Calculated properties

* Sc3PdAg2 in P4/mmm: BEEF-vdW D(E) averaged from about 0.4 eV below to about 0.4 eV above EF 0.967 states/eV per atom
* Sc5Ru4Ga in P4/mmm: DFT-r2SCAN cell parameter a 3.238 angstrom, lattice parameter c 16.02 angstrom, mass per unit volume 6.907 g/cc, average distance from each atom to its closest neighbor 2.750 angstrom, shortest interatomic distance 2.695 angstrom